Computed values

orthorhombic Sn7Si3 (tin silicide) (No. 44), +2% biaxial strain in the (001) plane by DFT (PBEsol) => calculated band-gap energy 0.00 eV